Simulation summary

* AgTeSe4 in P2/c, monoclinic: PBEsol a 4.883 Å, cell parameter along the b axis 7.855 Å, unit cell dimension c 8.783 Å, ρ_calc 5.778 g/cc, average nearest-neighbor distance ⟨dNN⟩ 2.534 Å, conventional unit cell angle β 109.8 deg
* CrMnO4 in Cmcm, orthorhombic, Fe(Cr) center, 1/6 substitution: r2SCAN (remark: not the ground state) a 5.575 Å, cell parameter along the b axis 8.087 Å, unit cell dimension c 6.292 Å, ⟨d⟩ from the doped site to its 4 NNs 1.832 Å, volume change per atom -2.785 %